Computed values

Compound  Space group  System  Method  Remark  Substitution energy [eV]
LaPt₃Sn  P2, monoclinic  Bi atom occupying a Sn lattice site, 1/6 substitution  DFT (PBEsol)  doubtful: it relaxed to a cell whose proportions differ from the given one's by over 8%  0.9
hexagonal Ni₃In  -  Ti atom occupying an In lattice site, 1/6 substitution  BEEF-vdW  doubtful: it includes the strain energy of another functional's geometry  -1.3
Rh₇Ga  Fm3̄m, cubic  Si atom occupying a Ga lattice site, 1/4 substitution  MACE-MPA-0 (machine-learned potential)  -  -0.2
Y₂Pd₆P₃  P31m, trigonal  Hf atom occupying an Y lattice site, 1/6 substitution  r2SCAN meta-GGA  -  1.9
Hf2Si  I4/mcm  In substituting for Si, 1 in 8  r2SCAN+SOC  doubtful: it includes the strain energy of another functional's geometry  2.4
Ta2CSb2  R-3m  W substituting for Ta, 1 in 14  rVV10  -  1.1
TiTaAlC  P6̄m2, hexagonal  vanadium atom occupying a Ti lattice site, 1/8 substitution  DFT (PBEsol)  -  0.6
GaB₄P₄Sb  I4̄, tetragonal  Si atom occupying a P lattice site, 1/16 substitution  AM05  doubtful: it includes the strain energy of another functional's geometry  1.6
scheelite-type BaMoO₄  I4₁/a, tetragonal  Rh atom occupying a Mo lattice site, 1/4 substitution  DFT (PBEsol)  -  8.2
MoSi2-type Au₂Al  -  Cu atom occupying an Al lattice site, 1/9 substitution  DFT (PBEsol)  -  1.0
ZrVCu₂Ge₄  P4mm, tetragonal  Al atom occupying a Ge lattice site (next to 4 Cu and 4 V), 1/16 substitution  HSE06 hybrid DFT  -  -0.2
wurtzite ZnO  P63mc  Te substituting for O, 1 in 24  MACE-MPA-0 (machine-learned potential)  -  4.5
In3Al2P5  C2/m  Cd substituting for Al, 1 in 6  DFT-LDA  doubtful: it includes the strain energy of another functional's geometry  1.2
Zr₅InPb₃  P6₃/mcm, hexagonal  Sc atom occupying a Zr lattice site (7-fold site), 1/20 substitution  r2SCAN+SOC  doubtful: it includes the strain energy of another functional's geometry  -0.2
TaSe₂  -  Nb atom occupying a Ta lattice site in a sheet, 1/12 substitution  MACE-MPA-0 (machine-learned potential)  -  -0.2
Zr₂TiVN₄  R3m, rhombohedral  Cr atom occupying a vanadium lattice site, 1/4 substitution  r2SCAN+rVV10  doubtful: it includes the strain energy of another functional's geometry  0.1
ZrAuGe2  P4/mmm  Li substituting for Au, 1 in 8  r2SCAN meta-GGA  -  -0.3
BaAg2GeSe4  I222  Bi substituting for Se, 1 in 16  DFT (PBEsol)  -  1.8
ZrO₂  P4₂/nmc, tetragonal  Re atom occupying a Zr lattice site, 1/16 substitution  AM05  doubtful: it includes the strain energy of another functional's geometry  8.5
Nb₃Co₈Pt  P3m1, trigonal  Hf atom occupying a Nb lattice site (next to 12 Co, 1 Nb and 3 Pt), 1/9 substitution  DFT (PBEsol)  not the ground state  -0.7
trirutile-type MgBi₂O₆  -  Ga atom occupying a Mg lattice site, 1/4 substitution  DFT (PBEsol)  -  0.9
MoP  P3m1  Sb substituting for Mo, 1 in 18  PET-MAD-S 1.6 (machine-learned potential)  -  5.0
Na₂ZrGe₂O₇  P1̄, triclinic  S atom occupying an O lattice site (site 4 of 7), 1/14 substitution  r2SCAN+rVV10  doubtful: it includes the strain energy of another functional's geometry  2.6
MgSiO₃ post-perovskite  -  Sn atom occupying a Si lattice site, 1/12 substitution  DFT-LDA  doubtful: it includes the strain energy of another functional's geometry  5.1